DFT results

A Ga atom (bonded to 4 O; 2.76 Å from the defect) at an O vacancy (charge 0; the missing O was bonded to 4 Ga; nearest metals Ga at 1.9 Å, Ga at 1.9 Å, Ga at 2.4 Å, Ga at 2.8 Å and Ga at 3.1 Å) in amorphous oxide of In and Ga in the atomic ratio 1:5 was studied in r2SCAN (remark: not checked against measurements; a learned potential made the glass; includes a lasting rearrangement of the glass; with the core hole its sign may differ), where its Ga 1s XPS binding energy shift (initial-state approximation) referenced to the mean of all Ga sites in the defect-free film equals -0.15 eV and its initial-state gallium 1s core-electron binding energy minus that of the same atom without the defect equals -0.10 eV.
Within r2SCAN, a Ga atom (bonded to 4 O; 2.96 Å from the defect) at interstitial H (charge -1; as H on metal; nearest metals Ga at 1.6 Å, Ga at 1.9 Å, Ga at 2.9 Å, Ga at 3.0 Å and Ga at 3.4 Å) in Ga$_2$O$_3$ (amorphous) (remark: not checked against measurements; a learned potential made the glass; usually not the lowest form at this charge; includes a lasting rearrangement of the glass; without the cell's charged background, about 0.2 eV higher per unit of positive charge; with the core hole its sign may differ) is found to have a Ga 1s XPS binding energy shift (initial-state approximation) referenced to the mean of all Ga sites in the defect-free film of -0.06 eV and an initial-state gallium 1s core-electron binding energy minus that of the same atom without the defect of -0.23 eV.
Within r2SCAN, a Ga atom (bonded to 5 O; to 4 O without the defect; 2.71 Å from the defect) at interstitial H (charge -1; as a hydroxyl; nearest metals Zn at 2.3 Å, Ga at 2.3 Å, Ga at 2.4 Å, Ga at 2.7 Å and Ga at 3.0 Å) in amorphous oxide of Ga and Zn in the atomic ratio 5:1 (remark: not checked against measurements; a learned potential made the glass; metals trap two of the electrons; includes a lasting rearrangement of the glass; without the cell's charged background, about 0.2 eV higher per unit of positive charge; with the core hole its sign may differ) is found to have a Ga 1s XPS binding energy shift (initial-state approximation) referenced to the mean of all Ga sites in the defect-free film of 0.03 eV and an initial-state gallium 1s core-electron binding energy minus that of the same atom without the defect of -0.24 eV.
Within r2SCAN, a Ga atom (bonded to 4 O; 3.95 Å from the defect) at an O vacancy holding one H (charge -1; as H on metal; the missing O was bonded to 3 In and 1 Ga; nearest metals In at 1.6 Å, Ga at 1.7 Å, In at 2.4 Å, In at 2.4 Å and Ga at 3.6 Å) in amorphous oxide of In and Ga in the atomic ratio 1:1 (remark: not checked against measurements; a learned potential made the glass; metals trap two of the electrons, and in HSE06 such forms are almost never as stable as charge +1; without the cell's charged background, about 0.2 eV higher per unit of positive charge; with the core hole its sign may differ) is found to have a Ga 1s XPS binding energy shift (initial-state approximation) referenced to the mean of all Ga sites in the defect-free film of 0.53 eV and an initial-state gallium 1s core-electron binding energy minus that of the same atom without the defect of -0.06 eV.
Within r2SCAN, a Ga atom (bonded to 4 O; 3.36 Å from the defect) at an O vacancy holding one H (charge +1; as H on metal; the missing O was bonded to 2 Ga and 1 Zn; nearest metals Ga at 1.8 Å, Zn at 2.1 Å, Ga at 2.8 Å, Zn at 2.9 Å and Ga at 3.2 Å) in amorphous oxide of Ga and Zn in the atomic ratio 1:1 (remark: not checked against measurements; a learned potential made the glass; without the cell's charged background, about 0.2 eV higher per unit of positive charge; with the core hole its sign may differ) is found to have a Ga 1s XPS binding energy shift (initial-state approximation) referenced to the mean of all Ga sites in the defect-free film of 0.22 eV and an initial-state gallium 1s core-electron binding energy minus that of the same atom without the defect of -0.01 eV.
Within r2SCAN, a Ga atom (bonded to 4 O; 3.32 Å from the defect) at interstitial H (charge +1; as a hydroxyl; nearest metals Ga at 2.4 Å, In at 2.8 Å, Ga at 2.8 Å, Ga at 3.0 Å and In at 3.1 Å) in a-InGaZnO (In:Ga:Zn = 1:4:1) (remark: not checked against measurements; a learned potential made the glass; without the cell's charged background, about 0.2 eV higher per unit of positive charge; with the core hole its sign may differ) is found to have a Ga 1s XPS binding energy shift (initial-state approximation) referenced to the mean of all Ga sites in the defect-free film of 0.10 eV and an initial-state gallium 1s core-electron binding energy minus that of the same atom without the defect of 0.15 eV.
Within r2SCAN, a Ga atom (neighbours O at 1.81, 1.82 and 1.86 Å; H at 1.67 Å; nearest metal Ga at 3.12 Å; 1.67 Å from the defect) at an O vacancy holding two H (charge 0; as two H on metals; the missing O was bonded to 3 Ga; nearest metals Ga at 1.8 Å, Ga at 2.1 Å, Ga at 2.2 Å, Zn at 3.4 Å and Ga at 3.5 Å) in amorphous Ga-Zn oxide (Ga:Zn = 2:1) (remark: not checked against measurements; a learned potential made the glass; with the core hole its sign may differ) is found to have a Ga 1s XPS binding energy shift (initial-state approximation) referenced to the mean of all Ga sites in the defect-free film of 0.66 eV and an initial-state gallium 1s core-electron binding energy minus that of the same atom without the defect of 0.39 eV.
Within r2SCAN, a Ga atom (bonded to 5 O; 3.46 Å from the defect) at an O vacancy holding one H (charge +1; as H on metal; the missing O was bonded to 2 In and 2 Ga; nearest metals Ga at 1.8 Å, In at 2.2 Å, Ga at 2.3 Å, In at 2.4 Å and Ga at 3.4 Å) in amorphous In-Ga oxide (In:Ga = 2:1) (remark: not checked against measurements; a learned potential made the glass; the structure isn't a minimum in HSE06; without the cell's charged background, about 0.2 eV higher per unit of positive charge; with the core hole its sign may differ) is found to have a Ga 1s XPS binding energy shift (initial-state approximation) referenced to the mean of all Ga sites in the defect-free film of -0.35 eV and an initial-state gallium 1s core-electron binding energy minus that of the same atom without the defect of 0.08 eV.